Task: estimate the WC result for InSc3N4 (Pm-3m).
Answer: volume 11.7 Å³/atom

Task: estimate the DFT (LDA) result for In3B5N8 (Pmm2) (at 1 GPa).
Answer: density of states within about 0.4 eV of the Fermi level 0.225 states/eV per atom

Q: What does rev-vdW-DF2 give for SnHgSTe (Pmn21)?
A: The volume is 30.7 Å³/atom.

Task: estimate the HSE06@PBE result for alumotantite (TaAlO4) (+2% uniaxial strain along [010]).
Answer: calculated smallest direct gap 5.207 eV

Q: What does SevenNet-0 (machine-learned potential) give for AlB5P6 (P-62m) (remark: doubtful: it includes the strain energy of another functional's geometry)?
A: The energy of formation is 0.13 eV/atom.

Task: estimate the DFT-PBEsol result for SnNiAg2 (F-43m) (on the lattice of Cu2NiSn).
Answer: calculated band gap 0.00 eV

Q: What does vdW-DF-C09 give for Ti2VHfO8 (Cmmm) (remark: doubtful)?
A: The density of states within about 0.4 eV of the Fermi level is 0.273 states/eV per atom and the spin polarisation near the Fermi level is 90.87 %.

Task: estimate the LAK result for TaNbO4 (Cmmm) (at 4 GPa).
Answer: density of states within about 0.2 eV of the Fermi level 0.439 states/eV per atom

Q: What does DFT-r2SCAN give for Fe3Sr4F14 (P-62m)?
A: The net moment is 0.57 μB/atom.

Q: What does PET-OMat-S (machine-learned potential) give for TaWGeSi3 (P4mm) (+2.25% shear strain between [100] and [001])?
A: The energy relative to the unstrained cell is 3.676 meV/atom and the shear stress is 3.566 GPa.

Q: What does CHGNet 0.3.0 (machine-learned potential) give for AlFeCo2 (Fm-3m) (+1.5% uniaxial strain along [001], other dimensions held)?
A: The energy relative to the unstrained cell is 1.462 meV/atom and the uniaxial stress, positive in tension is 2.710 GPa.

Task: estimate the PET-MAD-S 1.6 (machine-learned potential) result for GeSi2O6 (C2) (-1% biaxial strain in the (001) plane).
Answer: volume 12.8 Å³/atom

Task: estimate the DFT-PBE result for Mn7FeNi8 (Fmmm) (+1% uniaxial strain along [100], other dimensions held).
Answer: net moment 2.16 μB/atom

Task: estimate the DFT-PBE result for NaLiSb2Se4 (Pmm2) (+1% uniaxial strain along [001]).
Answer: mean electron mass 0.06 m_e

Task: estimate the PBE+U result for Ta2CoCdO7 (Ima2).
Answer: largest spin moment on one atom 2.750 μB

Task: estimate the PBE+D3(BJ) result for TiMoS3Te (P3m1).
Answer: energy of formation -0.94 eV/atom